First-principles data

Compound	System	Functional	Remark	XPS chemical shift of In 3d5/2 from the substrate component [eV]
bare (111) slab of bixbyite-phase In2O3	surface In atom (bonded to 5 O, and to Cl of the adsorbate; 0.9 Å below the adsorbate-free surface's top heavy atom; one of 2 alike) beside reacted Cl2 (split into Cl (on O) and Cl (on In)), θ = 0.56 nm⁻²	HSE06 ΔSCF on r²SCAN+rVV10 geometries	its lab check passed, but had no case like this; other products may be lower	0.23